{"compound": "CdZnTe2", "space_group": "P3m1", "method": "DFT-PBEsol", "ΔH_f [eV per atom]": -0.36}
{"compound": "cubic lead(II) titanate", "system": "started as Pm-3m", "method": "DFT-PBEsol", "ΔH_f [eV per atom]": -2.39, "experimental value": "PbTiO3 (distorted CaTiO3 type, P4mm): formation enthalpy = -286.5 kcal/mol (298 K)"}